{"compound": "sodium calcium lutetium hydride NaCaLuH6", "space_group": "P-6", "system": "(0001) biaxial strain, ε = -1.5%", "method": "DFT-HSE06", "calculated smallest direct gap [eV]": 4.810}
{"compound": "cadmium mercury zinc selenide CdHgZn2Se4", "space_group": "P3m1", "method": "PET-OMAD-S+D3(BJ) (machine-learned potential)", "elastic constant C44 [GPa]": 15.73, "Poisson's ratio (Hill average)": 0.364, "longitudinal speed of sound in a polycrystal [km/s]": 3.604, "transverse speed of sound in a polycrystal [km/s]": 1.668, "elastic Debye temperature [K]": 192.6}
{"compound": "SrTiPt2In intermetallic", "space_group": "I-4m2", "method": "DFT-r2SCAN", "volume [Å³ per atom]": 21.7}
{"compound": "silver calcium lead bromide Ag2CaPbBr6", "space_group": "R3", "method": "DFT-HSE06", "calculated band gap [eV]": 3.72}